Calculated properties

- rhombohedral As1 Bi1 Ca1 O6 Sr1 (#146): HISS+SOC calculated minimum vertical band gap 4.209 eV
- trigonal C2 N2 Nb3 Zr1 (#156): r²SCAN+SOC E$_{form}$ -0.81 eV/atom
- trigonal S2 Te2 W1 Zr1 (#156), external pressure of 6 GPa: r²SCAN+rVV10 average DOS within approximately ±0.2 eV of the Fermi level 0.397 states/eV per atom
- hexagonal C3 Sn2 Ti1 (#186): r2SCAN density ρ 5.906 g cm⁻³, average nearest-neighbor distance 2.106 Å, a 3.507 Å, lattice constant c 16.97 Å, Sn-site bond length averaged over the 4 nearest neighbours 2.170 Å
- rhombohedral Hf2 S3 Se3 V1 (#146): TPSS (remark: doubtful: it includes the strain energy of another functional's geometry) E$_{form}$ -1.21 eV/atom
- Pt5Au (P4/mmm): LAK volume 16.6 Å³ per atom
- tetragonal Mo2 Nb3 Ta1 W2 (#107): LDA (remark: doubtful: it includes the strain energy of another functional's geometry) E$_{form}$ -0.08 eV/atom
- monoclinic Ga2 O7 Si2 (#12): TASK harmonic mean of the directional hole effective masses 1.770 m_0